First-principles data

NbAuAl (P-6m2); GGA-PBEsol; D(E) averaged from about 0.2 eV below to about 0.2 eV above E_F: 0.648 states/eV per atom; ⟨v_F⟩: 2.839 10⁵ m/s; direction-averaged Drude plasma frequency: 3.186 eV; intraband plasma energy for polarisation parallel to the basal plane: 3.335 eV; intraband plasma energy for polarisation parallel to the c axis: 2.865 eV; (ρλ)_avg over directions: 15.66 10⁻¹⁶ Ω m²
PSiTa₂ (P4mm); HSE; D(E) averaged from about 0.2 eV below to about 0.2 eV above E_F: 0.380 states/eV per atom; ⟨v_F⟩: 5.663 10⁵ m/s
S₃Sn₂Te (Pm); optB88-vdW; D(E) averaged from about 0.2 eV below to about 0.2 eV above E_F: 0.091 states/eV per atom
S₂Se₂SnTi (Pm), under 2 GPa; optB88-vdW; D(E) averaged from about 0.2 eV below to about 0.2 eV above E_F: 0.270 states/eV per atom
NbRh₃ (Pm-3m), (111) in-plane biaxial strain of -3%, no out-of-plane cell relaxation; GGA-PBEsol; D(E) averaged from about 0.2 eV below to about 0.2 eV above E_F: 0.503 states/eV per atom; ⟨v_F⟩: 5.729 10⁵ m/s; E_strained − E_unstrained: 61.80 meV/atom; ⟨σ_∥⟩ (tension positive): -25.27 GPa
Cu₂Ga₂ScY (P-3m1), under 3 GPa; r²SCAN+SOC; D(E) averaged from about 0.2 eV below to about 0.2 eV above E_F: 0.378 states/eV per atom
AgLaMg (I4/mmm); HSEsol; D(E) averaged from about 0.2 eV below to about 0.2 eV above E_F: 0.756 states/eV per atom
O₂P₂S (P-3m1); GGA-PBEsol; D(E) averaged from about 0.2 eV below to about 0.2 eV above E_F: 0.190 states/eV per atom; elastic stiffness constant C11: 41.11 GPa; elastic stiffness constant C12: 31.72 GPa; elastic stiffness constant C13: 4.95 GPa; elastic stiffness constant C33: 108.4 GPa; elastic stiffness constant C44: 19.00 GPa
InSm₂Zn (P4/mmm); LDA; D(E) averaged from about 0.2 eV below to about 0.2 eV above E_F: 6.114 states/eV per atom; ⟨v_F⟩: 0.536 10⁵ m/s; near-E_F spin polarization: 89.83 %; highest spin moment of any atom: 5.669 μB
SiTaZr (P-62m), fixed ZrMoSi cell; LDA; D(E) averaged from about 0.2 eV below to about 0.2 eV above E_F: 0.919 states/eV per atom
V2Tl (I4/mmm); MS1; D(E) averaged from about 0.2 eV below to about 0.2 eV above E_F: 0.661 states/eV per atom; ⟨v_F⟩: 3.743 10⁵ m/s
ZrNi2Al (P63/mmc); r²SCAN; D(E) averaged from about 0.2 eV below to about 0.2 eV above E_F: 0.668 states/eV per atom